Crystal; Symmetry; Case; Theory; Surface energy [J/m²]
ordered Cd0.5Zn0.5Se; #160; (11-20) surface, 6.2 Å slab; DFT (PBEsol); 0.37